When Ba$_{2}$IrPdIn$_{4}$ (space group Amm2, orthorhombic) is calculated with BLYP, the density of states within about 0.2 eV of the Fermi level is 0.476 states/eV per atom.
When Cr$_{2}$Rh$_{3}$ (space group I4/mmm, tetragonal) (+6.75% shear, axes [110] and [001]) is calculated with MACE-MPA-0 (machine-learned potential), the energy relative to the unstrained cell is 25.06 meV/atom and the shear stress is 8.487 GPa.